formula; symmetry; theory; result
CaInAlS₄; Cmcm, No. 63; r2SCAN meta-GGA; "size of the In NMR quadrupolar coupling C_Q 148 MHz; highest In NQR frequency 23.8 MHz; aluminum electric field gradient (V_zz) 0.88 ×10²¹ V/m²; EFG asymmetry parameter η at the Al site 0.16; size of the Al NMR quadrupolar coupling C_Q 3.11 MHz; highest Al NQR frequency 0.928 MHz"
Li₅Sr₂Ag₅; Pmmm, No. 47; r2SCAN meta-GGA; "average Bader charge of Li 0.85 e; average Bader charge of Sr 1.28 e; average Bader charge of Ag -1.36 e"
CuV₆O₁₅; P1, No. 1; r2SCAN+U; "stiffness coefficient c45 0.5 GPa; stiffness coefficient c46 -2.4 GPa; stiffness coefficient c56 -4.8 GPa"
CaNi₄In₆; I4̄2m, No. 121; r2SCAN meta-GGA; "size of the Ni NMR quadrupolar coupling C_Q 8.24 MHz; highest Ni NQR frequency 4.67 MHz"